First-principles data

gaseous MnCp(C2Me2)(CO), name: (2-butyne)(carbonyl)(cyclopentadienyl)manganese / B2GP-PLYP-D3(BJ)//ωB97X-D3(BJ) (remark: the singlet is spin-contaminated, so the true gap may differ much; a ground state's spin is unsure; spin-contaminated) / singlet–triplet electronic energy gap (ES − ET): -0.58 eV
Hf on Si's site near the interface of HfO2 on Si(001), 1.3 Å into the Si from interface 2, the lower (001) face of Si against HfO2, at a site bonded to 4 Si / TASK (remark: one site in one model; shallow levels aren't counted; includes a wider rearrangement of the stack; its depth differs with its charge) / ground-state charge state in the p-type limit (EF at the Si VBM): 2 e / stable charge state with the Fermi level at the conduction band minimum of Si: 0.00 e
Si vacancy with added H near the interface of SiO2 on 4H-SiC(11-20), 2.3 Å into the 4H-SiC from interface 1 / r2SCAN meta-GGA (remark: one site in one model; the defect moves or rebonds away from this site; not checked against measurements) / binding energy of H relative to a free H atom (positive if bound), charge state -1 before and after binding: 4.09 eV
planar-constrained hexagonal h-ZnS with 41.7% of the cations replaced by Cd, stress-free, one quasi-random Zn28Cd20S48 cell / DFT (PBEsol) (remark: not checked against measurements) / a: 4.120 Å / lattice parameter c: 5.708 Å
non-crystalline In–Ga–Zn oxide with [In]:[Ga]:[Zn] = 4:1:1, In atom (bonded to 5 O; 3.45 Å from the defect) at interstitial H (charge -1; as H on metal; nearest metals Ga at 1.6 Å, Zn at 1.8 Å, In at 2.5 Å, Zn at 2.7 Å and Ga at 3.1 Å) / LAK on r2SCAN geometries (remark: such values missed their lab check, which had only other elements; a learned potential made the glass; usually not the lowest form at this charge; includes a lasting rearrangement of the glass; the sign means little, as η is near 1) / quadrupole coupling constant C_Q of ¹¹⁵In: 182 MHz
subsurface interstitial H under the Si-terminated hexagonal MoSi2(10-11) surface, the most weakly bound atom of an adsorbed layer of 9.8 H atoms/nm² (7 per cell), with the others left on the surface, most stable site 2.15 to 4.3 Å deep / rev-vdW-DF2 / vertical position of H above the clean surface's outermost atoms: -4.27 Å / distance from the hydrogen atom to its nearest silicon neighbor: 1.81 Å / distance from the hydrogen atom to its nearest molybdenum neighbor: 1.85 Å / distance from H to its nearest H neighbor in the adlayer: 5.22 Å / partial charge on H from Bader analysis: -0.50 e
C2H5* on Al/Cu-terminated η2-CuAl(001) (b < c < a), 1.23 nm² cell / rev-vdW-DF2 / WF at 0.8 per nm²: 4.14 eV / average Bader charge per adsorbate at a coverage of 0.8 nm⁻²: -0.72 e / WF at 2.4 per nm²: 4.31 eV / average Bader charge per adsorbate at a coverage of 2.4 nm⁻²: -0.71 e / WF at 3.2 per nm²: 4.39 eV / average Bader charge per adsorbate at a coverage of 3.2 nm⁻²: -0.70 e
AuAl2 in Fm-3m, #225, vacancy-mediated Cu diffusion, on Al's site, paired with a vacancy of Al / optB86b-vdW on r2SCAN geometries (remark: not checked against measurements; an upper bound; activation energies built on it missed their lab check) / barrier to long-range 3D migration: 0.94 eV / highest transition-state energy among the impurity hops, referenced to the ground-state impurity–vacancy complex: 0.63 eV
MoCl4 adsorbed on Si-terminated Mo3Si(110) precovered with 7.4 CH3 per nm², 1.35 nm² cell / r2SCAN+rVV10//rev-vdW-DF2 (remark: the layer has a lower arrangement that the search missed; a rough estimate, and no saddle; the path's top lies elsewhere) / molecular penetration barrier of the covering layer, gas-phase reference: 0.23 eV
subsurface interstitial H under the Pd(111) surface, the most weakly bound atom of an adsorbed layer of 10.1 H atoms/nm² (6 per cell), with the others left on the surface, most stable site 2.15 to 4.3 Å deep / rev-vdW-DF2 / frozen-host frequency of the lowest-lying of the three vibrational modes of the hydrogen atom: 329 cm^-1 / wavenumber ν̃ of the second highest of three localised hydrogen vibrations in a static lattice: 337 cm^-1 / largest of the three hydrogen vibration frequencies in the rigid-lattice approximation: 341 cm^-1
BiSbTe3 in P2/m, #10, P_{Bi} center, an ordered alloy / r2SCAN+rVV10 / Bader charge on P for defect charge state q = 0: -0.02 e
α-cristobalite SiO2(101) with 4.9 single silanols per nm², reaction O-H* + Si(OEt)4 + MeNH2 → O-Si(OEt)3* + EtOH + MeNH2 (first ligand exchange), 1.63 nm² cell / RPBE//r2SCAN+rVV10 (remark: r2SCAN+rVV10 missed its lab check on barriers) / forward barrier from the adsorbed state: 1.10 eV / transition state energy ETS referenced to the non-interacting reactants: 0.83 eV / reverse barrier from the adsorbed products: 1.26 eV / overall kinetic barrier (largest E_later − E_earlier over all pairs of states, counting desorption): 1.10 eV